(10-14)-oriented F6InSc surface (space group R-3, No. 148), outermost layer 2 F, subsurface ScInF2 / r²SCAN / outer atoms move out from slab middle (F) 0.38 Å
TaNi3 (space group Pmmn), (010) surface, ending in half a plane of Ni over TaNi / r²SCAN / outer atoms move out from slab middle (Ni) -0.21 Å
(100)-oriented Ru2Si surface (space group Pnma, No. 62), outermost layer Si, subsurface Ru / r²SCAN / outer atoms move out from slab middle (Si) -0.29 Å
AgHg2InS4 (space group I-42m), (110) surface, ending in half a plane of Hg2S2 over AgInS2 / r²SCAN+rVV10 / outer atoms move out from slab middle (S) 0.20 Å / outer atoms move out from slab middle (Hg) -0.90 Å
SrGe2 (space group P-3m1), (01-11) surface, ending in Ge over Sr / r²SCAN / outer atoms move out from slab middle (Ge) 0.13 Å
(10-10)-oriented AsBi2Ti6 surface (space group P-62m, No. 189), outermost layer Ti, subsurface Bi / r²SCAN / outer atoms move out from slab middle (Ti) -0.25 Å
(11-20)-oriented rhombohedral Cl3CsGe surface, outermost layer Cl, subsurface CsGeCl / r²SCAN+rVV10 / outer atoms move out from slab middle (Cl) -0.28 Å
(101)-oriented CrNbS5 surface (space group P2_1/m, No. 11), outermost layer S, subsurface S, S and S / r²SCAN+rVV10 / outer atoms move out from slab middle (S) 0.19 Å
(112)-oriented FePt2Ti surface (space group I4/mmm, No. 139), outermost layer FePt2Ti, subsurface FePt2Ti / r²SCAN / outer atoms move out from slab middle (Ti) -0.05 Å / outer atoms move out from slab middle (Pt) -0.03 Å / outer atoms move out from slab middle (Fe) 0.06 Å
(001)-oriented AsCuMg surface (space group P4/nmm, No. 129), outermost layer Mg, subsurface As / r²SCAN / outer atoms move out from slab middle (Mg) -0.14 Å
(001)-oriented O8Sn3Ti surface (space group Immm, No. 71), outermost layer 2 O, subsurface TiSn3O4 / r²SCAN / outer atoms move out from slab middle (O) 0.00 Å
(001)-oriented P6Si4Sr3 surface (space group P2_1/m, No. 11), outermost layer 2 P, subsurface Sr / r²SCAN / outer atoms move out from slab middle (P) 0.09 Å
(001)-oriented Cu2O4S surface (space group Fddd, No. 70), outermost layer CuO2, subsurface S / r²SCAN+rVV10 / outer atoms move out from slab middle (Cu) -0.16 Å / outer atoms move out from slab middle (O) -0.01 Å
PbSe (space group Cmcm), (111) surface, ending in PbSe over PbSe / r²SCAN+rVV10 / outer atoms move out from slab middle (Se) -0.01 Å / outer atoms move out from slab middle (Pb) -0.15 Å
(131)-oriented B3Nb2 surface (space group Cmcm, No. 63), outermost layer B, subsurface B and Nb / r²SCAN / outer atoms move out from slab middle (B) -0.09 Å
(10-11)-oriented α-B6O surface, outermost layer O, subsurface 2 B / r²SCAN / outer atoms move out from slab middle (O) -0.01 Å
(100)-oriented β-Al2Ca3N4 surface, outermost layer a half layer of Ca, subsurface CaN / r²SCAN / outer atoms move out from slab middle (Ca) -0.16 Å
(001)-oriented CsH4NO surface (space group P2_1/c, No. 14), outermost layer H (out of CsH2), subsurface H, N, a half layer of H, N, H, Cs, a half layer of H, H, CsH (out of CsH2) and H / r²SCAN+rVV10 / outer atoms move out from slab middle (H) 0.17 Å
(0001)-oriented r-BS surface (space group R-3m, No. 166), outermost layer S, subsurface B / r²SCAN+rVV10 / outer atoms move out from slab middle (S) 0.00 Å
(100)-oriented CuFSSr surface (space group P4/nmm, No. 129), outermost layer CuFSSr, subsurface CuFSSr / r²SCAN / outer atoms move out from slab middle (Sr) -0.11 Å / outer atoms move out from slab middle (Cu) -0.55 Å / outer atoms move out from slab middle (S) 0.08 Å / outer atoms move out from slab middle (F) 0.28 Å